HSE06 run on zinc-blende InP (F-43m), Pt on In's site, charge -1 (remark: rough, as its electronic state depends on the k-points) finished: Pt–P interatomic distance (4 closest P neighbours) = 2.36 Å